Simulation summary

- tantalum disulfide (0001)/YAG(100) junction: r2SCAN+rVV10 minimum interfacial distance 1.54 Å, interface dipole 1.20 eV
- niobium carbide (100)/triclinic HZO(001) [baddeleyite (001)] junction: r2SCAN+rVV10 minimum interfacial distance 2.08 Å, interface dipole -0.42 eV
- titanium disilicide (001) [Cmcm]/thallium iodide (111) junction: r2SCAN+rVV10 minimum interfacial distance 2.86 Å, interface dipole 0.24 eV
- platinum(111)/aluminum arsenate (0001) junction: r2SCAN+rVV10 minimum interfacial distance 2.08 Å, interface dipole 0.80 eV